Simulation summary

- InAl2P3 (I-4m2), +2% biaxial strain in the (001) plane, other dimensions held: DFT-HSE06 calculated smallest direct gap 2.547 eV
- LaSc2Al3N6 (P3m1): DFT-r2SCAN D_calc 5.073 g/cm³, average nearest-neighbor distance 2.168 angstrom, unit-cell edge length a 3.097 angstrom, lattice parameter c 15.52 angstrom, mean La-site bond distance (CN = 6) 2.494 angstrom
- K2Ag2SeTe (P-6m2): N12 K_0 26 GPa
- Rb3Cr3TeS5 (Cm): PET-OMat-S (machine-learned potential) volume 23.5 Å³ per atom
- CsNaSeF6 (P312), (0001)-plane biaxial strain: +2%: DFT-r2SCAN volume 20.6 Å³ per atom
- LaCdZnAl2 (I-4m2): DFT-r2SCAN ρ_ph(300 K) in the ab plane 13.37 μΩ cm, phonon-induced electrical resistivity in the c direction at room temperature 16.88 μΩ cm, total EPC strength λ 0.256, electron mean free path at room temperature 14.53 nm
- BeCd2Se3 (P3m1): DFT-r2SCAN (remark: doubtful: two programs disagree under PBEsol) phonon thermal conductivity along the c-axis at room temperature 1.898 W m⁻¹ K⁻¹
- Zr3FeRh2 (P4/mmm): optB88-vdW net magnetic moment μ 0.11 μB per atom
- HgPAs (R3m): DFT-PBEsol minimum optical phonon frequency ω_min at the Γ point (imaginary modes negative) 19.75 cm⁻¹
- Zn7S2Se3Te2 (R3m): Stillinger-Weber (force field) elastic stiffness coefficient c44 28.50 GPa, Voigt-Reuss-Hill Poisson ratio ν_VRH 0.322, polycrystalline longitudinal elastic wave velocity v_l 5.156 km/s, transverse sound velocity v_t of the polycrystalline aggregate 2.642 km/s, θ_D from the mean sound velocity 306.4 K
- SrScS2Cl (C2/m): r²SCAN+SOC calculated E_g 2.31 eV
- LiTeF6 (Fm-3m): SevenNet-0 (machine-learned potential) ΔE_f -2.23 eV atom⁻¹
- InGaAl2N4 (R-3m), at 20 GPa: DFT-r2SCAN volume 9.0 Å³ per atom
- Zr4GaSi (I422): HISS calculated E_g 0.00 eV
- HfTi2Pt4Bi4 (I-42m): DFT-r2SCAN (remark: without LO-TO splitting) maximum zone-center phonon frequency (no LO-TO splitting) 229 cm⁻¹
- Rb2ZrClI3Br2 (Cm): r²SCAN+rVV10 (remark: doubtful: it includes the strain energy of another functional's geometry) ΔE_f -1.90 eV atom⁻¹